DFT-r2SCAN run on InGeTaS5 (space group P-1) finished: hole density of states mass = 1.7 m_e, effective density of valence states at 300 K = 5.4e+19 per cm³, distance to the next valence band = 0.44 eV
r²SCAN+U run on NaLuFeO3 (sodium lutetium iron oxide) (space group Cmcm) finished: hole density of states mass = 27 m_e, effective density of valence states at 300 K = 3.5e+21 per cm³, distance to the next valence band of its spin = 0.00 eV
r²SCAN+rVV10 run on ZrHg3Se2Br6 (space group P21/c) finished: hole density of states mass = 3.8 m_e, effective density of valence states at 300 K = 1.8e+20 per cm³, distance to the next valence band = 0.00 eV
DFT-r2SCAN run on LuB12H12 (space group C2/c) finished: hole density of states mass = 8.2 m_e, effective density of valence states at 300 K = 5.9e+20 per cm³
r²SCAN+rVV10 run on AuSeO3 (space group P-1) finished: hole density of states mass = 4.3 m_e, effective density of valence states at 300 K = 2.2e+20 per cm³, distance to the next valence band = 0.11 eV
r²SCAN+rVV10 run on CdTl2GeO4 (space group Pmn21) finished: hole density of states mass = 1.1 m_e, effective density of valence states at 300 K = 3e+19 per cm³, distance to the next valence band = 0.78 eV
r²SCAN+rVV10 run on C6H16Cl4N2Pb (space group P21/c) finished: hole density of states mass = 1.3 m_e, effective density of valence states at 300 K = 3.6e+19 per cm³, distance to the next valence band = 0.89 eV
r²SCAN+rVV10 run on FeOCl-type titanium nitride bromide finished: hole density of states mass = 1.2 m_e, effective density of valence states at 300 K = 3.1e+19 per cm³, distance to the next valence band = 0.17 eV
r²SCAN+rVV10 run on SnNaICl2 (space group P21/m) finished: hole density of states mass = 5.3 m_e, effective density of valence states at 300 K = 3.1e+20 per cm³, distance to the next valence band = 0.10 eV
r²SCAN+rVV10 run on C22H24La2O16 (space group P-1) finished: hole density of states mass = 8.5 m_e, effective density of valence states at 300 K = 6.2e+20 per cm³, distance to the next valence band = 0.11 eV
r²SCAN+rVV10 run on C6H5AgN2O2S (space group P212121) finished: hole density of states mass = 14 m_e, effective density of valence states at 300 K = 1.4e+21 per cm³, distance to the next valence band = 0.00 eV
r²SCAN+rVV10 run on VS2Cl2 (space group C2/m) finished: hole density of states mass = 12 m_e, effective density of valence states at 300 K = 1.1e+21 per cm³, distance to the next valence band of its spin = 0.00 eV
r²SCAN+rVV10 run on CaMg(HAsO4)2·2H2O (space group P-1) finished: hole density of states mass = 13 m_e, effective density of valence states at 300 K = 1.1e+21 per cm³, distance to the next valence band = 0.01 eV
r²SCAN+rVV10 run on C16H16CdN6O8 (space group P-1) finished: hole density of states mass = 9.8 m_e, effective density of valence states at 300 K = 7.7e+20 per cm³, distance to the next valence band = 0.03 eV
r²SCAN+rVV10 run on Tl2SbF5 (space group Cmcm) finished: hole density of states mass = 2.0 m_e, effective density of valence states at 300 K = 7.1e+19 per cm³, distance to the next valence band = 0.18 eV
r²SCAN+rVV10 run on InSbSe (space group Cm) finished: hole density of states mass = 1.4 m_e, effective density of valence states at 300 K = 4.3e+19 per cm³, distance to the next valence band = 0.22 eV
r²SCAN+rVV10 run on InBr2F (space group C2/m) finished: hole density of states mass = 3.7 m_e, effective density of valence states at 300 K = 1.8e+20 per cm³, distance to the next valence band = 0.06 eV
r²SCAN+rVV10 run on TlI-type tin monosulfide finished: hole density of states mass = 0.28 m_e, effective density of valence states at 300 K = 3.7e+18 per cm³, distance to the next valence band = 1.37 eV
r²SCAN+rVV10 run on MnSbSe2I (space group C2/m) finished: hole density of states mass = 2.4 m_e, effective density of valence states at 300 K = 9.2e+19 per cm³, distance to the next valence band of its spin = 0.02 eV
r²SCAN+rVV10 run on WAs2O8 (space group C2/m) finished: hole density of states mass = 11 m_e, effective density of valence states at 300 K = 9.7e+20 per cm³, distance to the next valence band = 0.18 eV
r²SCAN+rVV10 run on GaUI6 (gallium uranium iodide) (space group C2/m) finished: hole density of states mass = 3.0 m_e, effective density of valence states at 300 K = 1.3e+20 per cm³, distance to the next valence band of its spin = 0.13 eV
r²SCAN+rVV10 run on C6H8BaN6O8 (space group P-1) finished: hole density of states mass = 16 m_e, effective density of valence states at 300 K = 1.6e+21 per cm³, distance to the next valence band = 0.01 eV
r²SCAN+rVV10 run on InGaSe3 (indium gallium selenide) (space group C2/m) finished: hole density of states mass = 2.8 m_e, effective density of valence states at 300 K = 1.1e+20 per cm³, distance to the next valence band = 0.27 eV
r²SCAN+rVV10 run on V2O5 (vanadium pentoxide) (space group Pnma) finished: hole density of states mass = 3.1 m_e, effective density of valence states at 300 K = 1.4e+20 per cm³, distance to the next valence band = 0.04 eV